{"compound": "amorphous-phase InGaZnO₄", "system": "In atom (bonded to 5 O; 3.89 Å from the defect) at an O vacancy (charge +2; the missing O was bonded to 2 In and 1 Ga; nearest metals Ga at 2.1 Å, In at 2.5 Å, In at 2.5 Å, Ga at 2.6 Å and Ga at 3.3 Å)", "method": "HSE06 on r2SCAN geometries", "remark": "such values missed their lab check, which had only other elements; a learned potential made the glass", "quadrupole coupling C_Q of ¹¹⁵In [MHz]": -85}
{"compound": "amorphous InGaZnO_x (In/Ga/Zn molar ratio 1/2/1)", "system": "In atom (bonded to 5 O at 2.15 to 2.18 Å), undefected host, quenched structure no. 4", "method": "r2SCAN with semicore states", "remark": "such values missed their lab check, which had only other elements; a learned potential made the glass", "quadrupole coupling C_Q of ¹¹⁵In [MHz]": 260}
{"compound": "amorphous In-Zn oxide (In:Zn = 1:1)", "system": "In atom (bonded to 5 O at 2.11 to 2.24 Å), defect-free, quenched sample 4", "method": "r2SCAN", "remark": "such values missed their lab check, which had only other elements; a learned potential made the glass", "quadrupole coupling C_Q of ¹¹⁵In [MHz]": 178, "field-gradient asymmetry η": 0.51}
{"compound": "amorphous InGaZnO_x (In/Ga/Zn molar ratio 4/1/1)", "system": "In atom (bonded to 5 O at 2.08 to 2.19 Å), undefected host, quenched structure no. 4", "method": "r2SCAN", "remark": "such values missed their lab check, which had only other elements; a learned potential made the glass", "quadrupole coupling C_Q of ¹¹⁵In [MHz]": 116, "field-gradient asymmetry η": 0.55}
{"compound": "amorphous InGaZnO_x (In/Ga/Zn molar ratio 2/2/1)", "system": "In atom (bonded to 6 O at 2.12 to 2.33 Å), undefected host, quenched structure no. 2", "method": "HSE06 on r2SCAN geometries", "remark": "such values missed their lab check, which had only other elements; a learned potential made the glass; the sign means little, as η is near 1", "quadrupole coupling C_Q of ¹¹⁵In [MHz]": -140}
{"compound": "indium gallium oxide (amorphous, 3 In per 1 Ga)", "system": "In atom (bonded to 5 O at 2.07 to 2.34 Å), undefected host, quenched structure no. 3", "method": "r2SCAN with semicore states", "remark": "such values missed their lab check, which had only other elements; a learned potential made the glass", "quadrupole coupling C_Q of ¹¹⁵In [MHz]": -268}
{"compound": "amorphous In-Ga-Zn oxide (In:Ga:Zn = 1:1:4)", "system": "In atom (bonded to 5 O at 2.05 to 2.24 Å), defect-free, quenched sample 1", "method": "r2SCAN with semicore states", "remark": "such values missed their lab check, which had only other elements; a learned potential made the glass", "quadrupole coupling C_Q of ¹¹⁵In [MHz]": 370}
{"compound": "amorphous InGaZnO_x (In/Ga/Zn molar ratio 10/1/1)", "system": "In atom (bonded to 5 O at 2.02 to 2.28 Å), undefected host, quenched structure no. 3", "method": "r2SCAN", "remark": "such values missed their lab check, which had only other elements; a learned potential made the glass", "quadrupole coupling C_Q of ¹¹⁵In [MHz]": -354, "field-gradient asymmetry η": 0.55}